Computed values

With ωB97M-V/SMD//B3LYP-D4, we obtain for the aqueous-phase scission of the Si-C linkage by HF in the Si(OSiH3)2(OH)-CH3 cluster representing a low-κ SiCOH dielectric (plus 3 explicit H2O, etchant conc. 1 M, proceeding associatively) (remark: this method missed its lab check) a ΔG‡ at 25 °C (maximum rise in G from the reactants or any prior minimum) of 171.7 kJ mol⁻¹, a log10(k_Eyring/s⁻¹) per bond at 25 °C with 1 mol/L etchant of -17.3 and a log10 of the bimolecular Eyring rate constant per bond (L mol⁻¹ s⁻¹, 25 °C, dilute limit) of -17.3.
With r²SCAN-D4/SMD//B3LYP-D4, we obtain for aqueous-phase scission of the hafnium–oxygen bond in Hf(OH)2F-OHf(OH)3 (a molecular model for HfO2) by H2O2 (whose oxygen–oxygen bond stays intact) (3 additional explicit water molecules, 1 M etchant, pathway in which the metal first binds the incoming group) (remark: this method missed its lab check; the metal has fewer neighbors than in many solids, so may react far more easily than its film; the metal may hold too few waters; ωB97M-V's barriers on metals are below measured ones; forms with a further bridge, which can be much lower, were left out) a ΔG‡ at 25 °C (maximum rise in G from the reactants or any prior minimum) of 49.2 kJ mol⁻¹ and a log10(k_Eyring/s⁻¹) per bond at 25 °C with 1 mol/L etchant of 4.2.
Calculations on the aqueous cleavage of the Si-O bond of Si(CH3)(OH)2-OSiH3 (a cluster model of a low-k organosilicate) by HO2⁻ (keeping its O-O bond) (plus 3 explicit H2O, etchant conc. 1 M, proceeding associatively) with LC-ωPBE-D3(BJ)/SMD//B3LYP-D4 (remark: this method missed its lab check) yield a ΔG‡ at 25 °C (maximum rise in G from the reactants or any prior minimum) of 65.9 kJ mol⁻¹ and a log10(k_Eyring/s⁻¹) per bond at 25 °C with 1 mol/L etchant of 1.3.
Calculations on the wet-etch step in which H3PO4 and H3O⁺ in water jointly break the Si-O bond of the SiO2 cluster model SiF3-OSiH3 (explicit solvation by 3 extra waters, 1 molar etchant in preassociated form, associative channel) with ωB97M-V/SMD//B3LYP-D4 (remark: this method missed its lab check; rough, as its top isn't a saddle) yield a ΔG‡ at 25 °C (maximum rise in G from the reactants or any prior minimum) of 51.5 kJ mol⁻¹ and a base-10 logarithm of the per-bond Eyring rate in s⁻¹ at 25 °C and a pre-associated etchant concentration of 1 mol L⁻¹ of 3.8.
With ωB97M-V/C-PCM//B3LYP-D4, we obtain for the aqueous oxidation of the Si-Si bond of Si(OH)3-SiH3 (a cluster model of silicon) by HO2⁻ (4 further explicit waters, etchant at 1 mol/L, multistep oxidation) (remark: this method missed its lab check) a ΔG‡ at 25 °C (maximum rise in G from the reactants or any prior minimum) of 45.6 kJ mol⁻¹ and a log10(k_Eyring/s⁻¹) per bond at 25 °C with 1 mol/L etchant of 4.8.
Calculations on the aqueous oxidation of the Si-Si bond of Si(GeH3)2(OH)-SiH3 (a cluster model of SiGe) by HO2⁻ (1 M etchant, +3 explicit H2O, multi-step oxidation) with r²SCAN-D4/SMD//B3LYP-D4 (remark: this method missed its lab check) yield a ΔG‡ at 25 °C (maximum rise in G from the reactants or any prior minimum) of 41.2 kJ mol⁻¹ and a log10(k_Eyring/s⁻¹) per bond at 25 °C with 1 mol/L etchant of 5.6.
Calculations on the aqueous oxidation of the Ge-Ge bond of GeH(GeH3)2-GeH3 (a cluster model of germanium) by H2O2 (3 further explicit waters, etchant at 1 mol/L, one-step oxidation) with ωB97M-V/C-PCM//B3LYP-D4 (remark: this method missed its lab check; B3LYP-D4 and ωB97M-V disagree, so the saddle may be misplaced; probably too high, as this functional overestimates saddles with a long O-O bond; ωB97M-V's barriers for Ge and SiGe are far above those from measured etch rates) yield a ΔG‡ at 25 °C (maximum rise in G from the reactants or any prior minimum) of 180.0 kJ mol⁻¹ and a log10(k_Eyring/s⁻¹) per bond at 25 °C with 1 mol/L etchant of -18.7.
With ωB97M-V/C-PCM//B3LYP-D4, we obtain for peracetic acid oxidation of the Ge–Ge bond of the Ge model cluster Ge(GeH3)(OH)2–GeH3 in water (1 M etchant, +3 explicit H2O, multi-step oxidation) (remark: this method missed its lab check; ωB97M-V's barriers for Ge and SiGe are far above those from measured etch rates) a ΔG‡ at 25 °C (maximum rise in G from the reactants or any prior minimum) of 121.8 kJ mol⁻¹ and a log10(k_Eyring/s⁻¹) per bond at 25 °C with 1 mol/L etchant of -8.5.
With PBE0-D3(BJ)/SMD//B3LYP-D4, we obtain for the aqueous cleavage of the Si-O bond of Si(CH=CH2)(OH)2-OSiH3 (a cluster model of a low-k film or a silane's monolayer) by H3PO4 (3 additional explicit water molecules, 1 M etchant, associative pathway, not the lowest path found) (remark: this method missed its lab check) a ΔG‡ at 25 °C (maximum rise in G from the reactants or any prior minimum) of 83.8 kJ mol⁻¹.
Calculations on Si-H cleavage by H2O(l) in Si(OH)F2-H (+3 explicit H2O, pure H2O, associative) with ωB97M-V/SMD//B3LYP-D4 (remark: this method missed its lab check) yield a ΔG‡ at 25 °C (maximum rise in G from the reactants or any prior minimum) of 77.3 kJ mol⁻¹ and a log10(k_Eyring/s⁻¹) per bond at 25 °C in pure water of -0.7.
Calculations on the aqueous cleavage of the Si-O bond of Si(OH)2F-OSiH3 (a cluster model of SiO2) by OH⁻ (1 further explicit water, etchant at 1 mol/L, associative path) with LC-ωPBE-D3(BJ)/SMD//B3LYP-D4 (remark: this method missed its lab check; with so few waters the separated reactants lie too high, so the etchant seems too reactive) yield a ΔG‡ at 25 °C (maximum rise in G from the reactants or any prior minimum) of 50.0 kJ mol⁻¹ and a log10(k_Eyring/s⁻¹) per bond at 25 °C with 1 mol/L etchant of 4.0.
With ωB97M-V/C-PCM//B3LYP-D4, we obtain for Si–O bond rupture by aqueous OH⁻ attack on borosilicate glass modeled as the SiF3–OB(OH)3⁻ cluster (plus 3 explicit H2O, etchant conc. 1 M, proceeding associatively) (remark: this method missed its lab check; continuum solvation is poor at so high a charge) a ΔG‡ at 25 °C (maximum rise in G from the reactants or any prior minimum) of 61.5 kJ mol⁻¹ and a log10(k_Eyring/s⁻¹) per bond at 25 °C with 1 mol/L etchant of 2.0.
Calculations on the aqueous oxidation of the Si-Si bond of SiH(GeH3)2-SiH3 (a cluster model of SiGe) by HO2⁻ (1 M etchant, +3 explicit H2O, multi-step oxidation) with ωB97M-V/SMD//B3LYP-D4 (remark: this method missed its lab check) yield a ΔG‡ at 25 °C (maximum rise in G from the reactants or any prior minimum) of 55.6 kJ mol⁻¹, a log10(k_Eyring/s⁻¹) per bond at 25 °C with 1 mol/L etchant of 3.0 and a log10 of the bimolecular Eyring rate constant per bond (L mol⁻¹ s⁻¹, 25 °C, dilute limit) of 3.0.
Calculations on the silicon-germanium bond oxidation reaction between HO2⁻(aq) and Si(OSiH3)3-GeH3 (cluster representation of SiGe with its native oxide on top) (1 M etchant, +3 explicit H2O, multi-step oxidation) with ωB97M-V/SMD//B3LYP-D4 (remark: this method missed its lab check; ωB97M-V's barriers for Ge and SiGe are far above those from measured etch rates) yield a ΔG‡ at 25 °C (maximum rise in G from the reactants or any prior minimum) of 40.0 kJ mol⁻¹ and a log10(k_Eyring/s⁻¹) per bond at 25 °C with 1 mol/L etchant of 5.8.
With PBE0-D3(BJ)/SMD//B3LYP-D4, we obtain for the aqueous cleavage of the Si-N bond of Si(NHSiH3)(OSiH3)(OH)-NHSiH3 (a cluster model of silicon oxynitride) by acid hydrolysis with H3O⁺ (3 further explicit waters, etchant at 1 mol/L, a second alternative to the lowest path found, associative path) (remark: this method missed its lab check; ωB97M-V's Si-N barriers are far below those from measured etch rates) a ΔG‡ at 25 °C (maximum rise in G from the reactants or any prior minimum) of 53.4 kJ mol⁻¹.
With DLPNO-CCSD(T)/CBS//B3LYP-D4 plus ωB97M-V/SMD solvation, we obtain for the aqueous cleavage of the Al-N bond of [Al(OH)3-NH2]⁻ (a cluster model of AlN in an alkali) by HF with H3O⁺ (via initial addition of the incoming ligand to the metal, 1 M etchant as a preformed complex, 3 added explicit waters) (remark: this method missed its lab check; the metal has fewer neighbors than in many solids, so may react far more easily than its film; the metal may hold too few waters; ωB97M-V's barriers on metals are below measured ones) a ΔG‡ at 25 °C (maximum rise in G from the reactants or any prior minimum) of 29.4 kJ mol⁻¹ and a base-10 logarithm of the per-bond Eyring rate in s⁻¹ at 25 °C and a pre-associated etchant concentration of 1 mol L⁻¹ of 7.6.